According to TPSS, LiBrF₆ (R-3) (remark: doubtful) has a harmonic average of the effective mass of holes over crystal directions of 6.674 m_e.
According to PBEsol, Y₂AlN₃ (R3) (remark: doubtful) has a harmonic average of the effective mass of holes over crystal directions of 0.878 m_e.
At the PBE level, LuSc₂AlN₄ (I-4m2) (remark: doubtful: the gap is so narrow that the bands may be inverted) shows a harmonic average of the effective mass of holes over crystal directions of 0.286 m_e.
At the PBE level, a 2D form of WMo₂S₆ shows a harmonic average of the effective mass of holes over crystal directions of 0.707 m_e.
According to PBEsol, Ge₃Si₃N₈ (R3) (biaxially strained by -1.5% in the (0001) plane) (remark: doubtful) has a harmonic average of the effective mass of holes over crystal directions of 1.264 m_e.
According to PBE, Mg₃Hg₃Se₅S (Cm) (biaxially strained by +1.5% in the (001) plane) (remark: doubtful: the gap is so narrow that the bands may be inverted) has a harmonic average of the effective mass of holes over crystal directions of 0.141 m_e.
According to PBE, BaPbZr2O6 (Cm) (remark: doubtful) has a harmonic average of the effective mass of holes over crystal directions of 1.562 m_e.
According to LDA, α-gallia has a harmonic average of the effective mass of holes over crystal directions of 1.348 m_e.
At the GLLB-SC level, ScCu₂InO₄ (C2/m) (remark: doubtful) shows a harmonic average of the effective mass of holes over crystal directions of 3.106 m_e.
At the LDA level, ZrTi₃O₈ (Cmmm) shows a harmonic average of the effective mass of holes over crystal directions of 2.425 m_e.
At the GFN1-xTB (tight binding) level, GeSi2N4 (P21/m) (+1.6% uniaxial strain along [001]) shows a harmonic average of the effective mass of holes over crystal directions of 2.192 m_e, a strain energy of 1.984 meV atom⁻¹ and a σ_uniaxial (tensile > 0) of 3.387 GPa.
According to WC, SnWO₅ (Pmc2₁) has a harmonic average of the effective mass of holes over crystal directions of 4.407 m_e.
According to PBEsol, a 2D form of InGaS₂ (under an in-plane biaxial strain of +1%) (remark: doubtful) has a harmonic average of the effective mass of holes over crystal directions of 3.753 m_e.
At the r²SCAN level, In₃Al₂P₅ (R3m) shows a harmonic average of the effective mass of holes over crystal directions of 0.272 m_e.
At the PBEsol level, NaAuC₂N₂ (R-3) (biaxially strained by +0.5% in the (0001) plane) (remark: doubtful) shows a harmonic average of the effective mass of holes over crystal directions of 0.342 m_e.
At the PBE level, Tl₃ClBr₂ (P-6m2) (biaxially strained by +2.4% in the (0001) plane) shows a harmonic average of the effective mass of holes over crystal directions of 0.454 m_e, a strain energy of 2.647 meV atom⁻¹ and a mean biaxial stress (tension positive) of 0.504 GPa.
At the rev-vdW-DF2 level, GeSc2Sb2Te7 (P3m1) shows a harmonic average of the effective mass of holes over crystal directions of 0.292 m_e.
According to PBEsol, CaZn2P2 (P-3m1) (+1.5% biaxial strain in the (11-20) plane, other dimensions held) has a harmonic average of the effective mass of holes over crystal directions of 0.216 m_e, a strain energy of 4.153 meV atom⁻¹ and a mean biaxial stress (tension positive) of 2.526 GPa.
According to r²SCAN, MgLaLuO₄ (I4mm) has a harmonic average of the effective mass of holes over crystal directions of 2.076 m_e.
According to LDA, potassium hafnium fluoride (C2/c) (biaxially strained by +2% in the (001) plane) (remark: doubtful) has a harmonic average of the effective mass of holes over crystal directions of 7.180 m_e.
According to PBE, ScGa₅N₆ (Cm) (remark: doubtful) has a harmonic average of the effective mass of holes over crystal directions of 1.221 m_e.
At the PBE level, ScAlN₂ (Cm) (uniaxial strain ∥ [001]: +3%) (remark: doubtful) shows a harmonic average of the effective mass of holes over crystal directions of 2.425 m_e.
At the GLLB-SC level, CdInGaSe4 (I-4) (-4.5% biaxial strain in the (110) plane, other dimensions held) shows a harmonic average of the effective mass of holes over crystal directions of 0.294 m_e.
According to PBEsol, rutile-type zinc(II) fluoride (uniaxial strain ∥ [001]: -1.5%) (remark: doubtful) has a harmonic average of the effective mass of holes over crystal directions of 1.684 m_e.